{"formula": "ordered Cs₀.₅Na₀.₅MgAs₀.₅P₀.₅", "sg": "#44", "xc": "PBEsol+D3(BJ)", "electron effective mass m* [m₀]": 0.17}
{"formula": "CsVOBr₂Cl₂", "sg": "#5", "xc": "mBEEF", "remark": "doubtful", "electron effective mass m* [m₀]": 6.11}
{"formula": "BaSrAsBr", "sg": "#160", "xc": "vdW-DF", "electron effective mass m* [m₀]": 0.26}
{"formula": "CsCu₃Se₂", "sg": "#164", "xc": "DFT-PBEsol", "remark": "doubtful: two programs disagree under PBEsol", "electron effective mass m* [m₀]": 0.37}
{"formula": "ordered Hf₀.₅Zr₀.₅Br₄", "sg": "#3", "xc": "TASK", "remark": "doubtful", "electron effective mass m* [m₀]": 4.72}
{"formula": "Cs₂CdCl₃I", "sg": "#107", "xc": "DFT-r2SCAN", "electron effective mass m* [m₀]": 0.50}
{"formula": "RbBaSbCl6", "sg": "P312", "xc": "DFT-r2SCAN", "electron effective mass m* [m₀]": 1.26}
{"formula": "NaNbO2", "sg": "R3m", "xc": "DFT-PBEsol", "electron effective mass m* [m₀]": 0.97}
{"formula": "LiCo₂GaS₄", "sg": "#121", "xc": "SCAN+rVV10", "electron effective mass m* [m₀]": 1.87}
{"formula": "TlCdRhBr6", "sg": "P312", "xc": "DFT-PBEsol", "electron effective mass m* [m₀]": 0.77}
{"formula": "LuTaO₄", "sg": "#88", "xc": "DFT-PBEsol", "remark": "doubtful: two programs disagree under PBEsol", "electron effective mass m* [m₀]": 1.95}
{"formula": "Cs2NaAlBr5F", "sg": "I4mm", "xc": "r²SCAN+D3(BJ)", "electron effective mass m* [m₀]": 0.38}
{"formula": "ordered In₀.₅Ga₀.₅Sb", "sg": "#8", "lab value": "In0.5Ga0.5Sb (alloy, F-43m): electron mass = 0.065 m_e (polycrystal, 1.2e+19 carriers per cm³, 300 K, n-type, infrared reflectivity)", "xc": "HISS", "electron effective mass m* [m₀]": 0.05}
{"formula": "NaAlZrO₄", "sg": "#82", "xc": "DFT-PBEsol", "electron effective mass m* [m₀]": 0.61}
{"formula": "LiGaS₂", "sg": "#115", "xc": "MGGAC", "electron effective mass m* [m₀]": 0.29}
{"formula": "MgLa₂HfO₆", "sg": "#12", "xc": "MS1", "electron effective mass m* [m₀]": 1.16}
{"formula": "CaGaH₅", "sg": "#216", "xc": "DFT-r2SCAN", "electron effective mass m* [m₀]": 0.43}
{"formula": "CdInAsS", "sg": "#160", "xc": "DFT-r2SCAN", "electron effective mass m* [m₀]": 0.06}
{"formula": "SrPtSeO6", "sg": "P312", "xc": "DFT-r2SCAN", "electron effective mass m* [m₀]": 1.61}
{"formula": "NaSnH", "sg": "P21/m", "xc": "HLE17", "electron effective mass m* [m₀]": 0.10}
{"formula": "CaCdF₄", "sg": "#141", "xc": "DFT-PBEsol", "electron effective mass m* [m₀]": 0.52}
{"formula": "BaAu₂GeTe₄", "sg": "#23", "xc": "DFT-HSE06", "electron effective mass m* [m₀]": 0.33}
{"formula": "Na₃VS₃Se", "sg": "#160", "xc": "r²SCAN+SOC", "electron effective mass m* [m₀]": 3.07}
{"formula": "CsNaAsH", "sg": "#156", "xc": "DFT-r2SCAN", "electron effective mass m* [m₀]": 0.29}
{"formula": "ordered Rb₁.₅K₀.₅O", "sg": "#115", "xc": "DFT (LDA)", "electron effective mass m* [m₀]": 0.34}
{"formula": "Ti₂Sn₂PtS₁₀", "sg": "#164", "xc": "TM", "electron effective mass m* [m₀]": 1.03}
{"formula": "MgZn₅Te₆", "sg": "#25", "xc": "DFT-r2SCAN", "electron effective mass m* [m₀]": 0.13}
{"formula": "In₅Al₂Sb₇", "sg": "#119", "xc": "DFT-r2SCAN", "electron effective mass m* [m₀]": 0.04}
{"formula": "LiH₃SO", "sg": "#12", "xc": "r²SCAN+D3(BJ)", "electron effective mass m* [m₀]": 0.51}
{"formula": "Ag₂PbSiTe₄", "sg": "#121", "xc": "DFT-HSE06", "electron effective mass m* [m₀]": 0.72}
{"formula": "half-Heusler HfIrSb", "sg": "#216", "xc": "DFT-PBEsol", "electron effective mass m* [m₀]": 0.21}
{"formula": "ordered Mg₁.₅Zn₀.₅GeO₄", "sg": "#164", "xc": "SCAN+rVV10", "electron effective mass m* [m₀]": 0.34}